We ran r2SCAN on Sn-site Mo (Mo(Sn)) in stannite copper zinc tin selenide (1 in 5) and found that its total spin moment m_s of the cell is 2 μB and its highest spin moment of any atom is 1.484 μB.
When a neutral Na interstitial in RbNaPtF6 in P312 (27-atom cell) is calculated with r2SCAN, the total spin moment m_s of the cell is 1 μB and the highest spin moment of any atom is 0.222 μB.
We ran r2SCAN+rVV10 on Pd substituting for Cu in chalcopyrite CuAlSe2 in I-42d (1 in 16) and found that its total spin moment m_s of the cell is 1 μB and its highest spin moment of any atom is 0.491 μB.
We ran PBEsol on Ge-site Sb (Sb(Ge)) in dicalcium germanate in #70 (1 in 6) and found that its total spin moment m_s of the cell is 0.987 μB and its highest spin moment of any atom is 0.137 μB.
When Cl-site Br (Br(Cl)) in Na₃CrCl₆ in #163 (1 in 24) is calculated with MS1, the total spin moment m_s of the cell is 12 μB and the highest spin moment of any atom is 2.914 μB.
We ran r2SCAN+D3(BJ)-ATM on In-site Ta (Ta(In)) in chalcopyrite copper indium disulfide in #122 (1 in 8) and found that its total spin moment m_s of the cell is 1.926 μB and its highest spin moment of any atom is 0.968 μB.
We ran r2SCAN on a neutral native O interstitial (Oᵢ) in BaMnS₂O₈ in #150 (36-atom cell) and found that its total spin moment m_s of the cell is 15 μB and its highest spin moment of any atom is 4.388 μB.
When a neutral vacancy on the Sc sublattice (V(Sc)) in LuScZrO₅ in #36 (32-atom cell) is calculated with r2SCAN, the total spin moment m_s of the cell is 3 μB and the highest spin moment of any atom is 0.708 μB.
We ran r2SCAN on Ag-site Fe (Fe(Ag)) in orthorhombic AgCNS (1 in 8) and found that its total spin moment m_s of the cell is 3 μB and its highest spin moment of any atom is 2.554 μB.
When neutral Cu at an interstitial site (Cuᵢ) in GaAl₄Sb₅ in #82 (30-atom cell) is calculated with PBEsol (remark: doubtful), the total spin moment m_s of the cell is 0.115 μB and the highest spin moment of any atom is 0.016 μB.
We ran PBEsol on Br substituting for O (4-fold site) in fergusonite YNbO4 in C2/c (1 in 16) and found that its total spin moment m_s of the cell is 1 μB and its highest spin moment of any atom is 0.415 μB.
When a neutral vacancy on the Cd sublattice (V(Cd)) (site 2 of 8) in Cd₈Se₅Te₃ in #156 (48-atom cell) is calculated with r2SCAN (remark: doubtful), the total spin moment m_s of the cell is 0.223 μB and the highest spin moment of any atom is 0.082 μB.
When Te-site Bi (Bi(Te)) (site 4 of 4) in Cd₅HgS₂Te₄ in #156 (1 in 12) is calculated with LAK (remark: doubtful: the moment doesn't fit the electron count, so bands are partly filled on this k-mesh), the total spin moment m_s of the cell is 0.556 μB and the highest spin moment of any atom is 0.138 μB.
When neutral N at an interstitial site (Nᵢ) in Sr₃LaFe₄O₁₂ in #229 (40-atom cell) is calculated with PBEsol (remark: doubtful), the total spin moment m_s of the cell is 24.96 μB.
When O-site N (N(O)) (site 1 of 4) in HfVSi₂O₇ in #5 (1 in 21) is calculated with r2SCAN, the total spin moment m_s of the cell is 8 μB and the highest spin moment of any atom is 2.223 μB.
We ran LDA on Ag substituting for Ca in K2NiF4-type Ca2SiO4 in I4/mmm (1 in 10) and found that its total spin moment m_s of the cell is 0.990 μB and its highest spin moment of any atom is 0.265 μB.